crystal & space group & system & theory & result \\
\hline
nickel (Ni) & Fm-3m & step edge parallel to [011] between (100) terraces, 10-fold coordinated Ni atom (neighbors within 2.94 Å) on the stepped (7 -1 1) surface with 8.6 Å wide terraces and unreconstructed single-layer steps & PBEsol & atomic shift from the bulk-truncated position perpendicular to the vicinal plane (positive toward the vacuum) 0.07 angstrom; average relative bond-length change Δd/d$_{bulk}$ -0.1 %; mean energy of the filled d states (E$_{F}$ set to zero) -1.89 eV; site-resolved magnetic moment 0.67 Bohr magnetons \\
Co & P63/mmc & step along [-12-10] (that of faces tilted towards (0001)) on the (10-11) surface, unreconstructed, terrace ending in a close pair of planes, one layer high, from the vicinal (20-23) surface with terraces 10.0 Å wide, lowest-energy edge termination in PBEsol, whose least coordinated atom is Co with 7 neighbours, for the Co atom with 9 neighbours within 2.92 Å & PBEsol & atomic shift from the bulk-truncated position perpendicular to the vicinal plane (positive toward the vacuum) -0.02 angstrom; average relative bond-length change Δd/d$_{bulk}$ -0.5 %; mean energy of the filled d states (E$_{F}$ set to zero) -2.01 eV; site-resolved magnetic moment 1.69 Bohr magnetons \\
TiN & Fm-3m & B step (close-packed, with a triangular microfacet) on the Ti-ended (111) surface, unreconstructed, one layer high, from the vicinal (553) surface with terraces 11.2 Å wide, lowest-energy edge termination in PBEsol at midway chemical potentials, whose least coordinated atom is Ti with 3 neighbours, with 0.67 more N atoms per period than the crystal and its terraces would have, mean over the Ti atoms with 3 neighbours within 2.53 Å & PBEsol & atomic shift from the bulk-truncated position perpendicular to the vicinal plane (positive toward the vacuum) -0.12 angstrom; average relative bond-length change Δd/d$_{bulk}$ -4.6 %; mean energy of the filled d states (E$_{F}$ set to zero) -2.57 eV \\